DFT results

According to GGA-PBEsol, rhombohedral TiSi3C4 (space group R3m, No. 160) has a volume of 11 Å³ per atom.

At the Stillinger-Weber (force field) level, trigonal Zn5CdS4Se2 (space group P3m1, No. 156) (shear strain of +1.12% between the [11-20] and [1-100] directions) (remark: without LO-TO splitting) shows a highest zone-center phonon of 458 cm⁻¹.

According to SevenNet-l3i5 (machine-learned potential), tetragonal Zn4SSe2Te (space group P4/mmm, No. 123) has a lowest optical phonon at the zone centre (negative if imaginary) of -120.4 cm⁻¹.

According to r²SCAN, rhombohedral Al2GaInO6 (space group R-3, No. 148) (uniaxially strained by -1% along [0001]) has a theoretical band gap of 4.0 eV.

At the GGA-PBEsol level, orthorhombic CuAuSb2 (space group Amm2, No. 38) shows a bulk modulus of 71 GPa.

According to GGA-PBEsol, cubic double perovskite TaScBa2O6 has a static dielectric constant of 43.

According to LDA+SOC, cubic TlNiCoMn (space group F-43m, No. 216) has a density of states within about 0.2 eV of the Fermi level of 0.612 states/eV per atom, a largest spin moment on one atom of 3.317 μB and a largest orbital moment on one atom, in size of 0.072 μB.

According to GGA-PBEsol, tetragonal Al2Cu4Y (space group I4/mmm, No. 139) has an elastic constant C33 of 240.2 GPa, an elastic constant C44 of 50.61 GPa, a Poisson's ratio (Hill average) of 0.295, a longitudinal speed of sound in a polycrystal of 5.512 km/s, a transverse speed of sound in a polycrystal of 2.973 km/s and an elastic Debye temperature of 405.1 K.

At the SCAN+rVV10 level, monoclinic WMgO4 (biaxial ε_∥ = +1%, (001) plane) shows an energy relative to the unstrained cell of 1.660 meV/atom and a mean in-plane stress, positive in tension of 2.730 GPa.

According to r²SCAN, tetragonal AlZnRh2 (space group P4/mmm, No. 123) has a density of states within about 0.2 eV of the Fermi level of 0.261 states/eV per atom, a mean Fermi velocity of 7.711 10⁵ m/s, a Drude plasma energy (mean over directions) of 6.032 eV, a Drude plasma energy (in the basal plane) of 6.181 eV, a Drude plasma energy (along c) of 5.722 eV and a resistivity times mean free path, ρλ (mean over directions) of 11.70 10⁻¹⁶ Ω m².

At the Tersoff (force field) level, trigonal ordered Ge0.75Si0.25 (space group P3m1, No. 156) (biaxial ε_∥ = -2%, (0001) plane) shows an energy relative to the unstrained cell of 10.94 meV/atom and a mean in-plane stress, positive in tension of -4.107 GPa.

At the PET-OMAD-S (machine-learned potential) level, rhombohedral ordered BaGa0.5Al0.5 (space group R3m, No. 160) shows a lowest optical phonon at the zone centre (negative if imaginary) of 50.16 cm⁻¹.